| Compound | Case | Functional | Remark | Result |
|---|---|---|---|---|
| the Σ13 (31-40)[0001] symmetric tilt grain boundary in hcp Ti | - | LDA + Landauer transport | the same calculation in r2SCAN missed its lab check; a lower structure may exist; its magnetic state is unsure | spin-up channel area-specific resistance 4.25 fΩ m²; RA_↓ 4.25 fΩ m² |
| isolated Ru⁰–Ag⁰ atom pair | lowest electronic state found, spin-unrestricted | scalar-relativistic r²SCAN | - | ⟨S²⟩ value at R = 2.4 Å 3.81 |